Computed values

With r²SCAN+rVV10, we obtain for the reaction C=C + HBr → C(Br)-CH of one molecule with one C=C bond in a-C:H (36 at.% H, C96H54) (at one 1.34 Å bond picked as typical, with the attacked C bonded to 1 H and 2 C, and the double bond's other C to 3 C at angles of 113° and 127° to the bond, before the molecule comes) (remark: the glass is a bond-switching model) a Bader atomic charge Q of the attacked carbon centre of 0.06 e and a Bader net atomic charge of the double bond's other C of -0.18 e.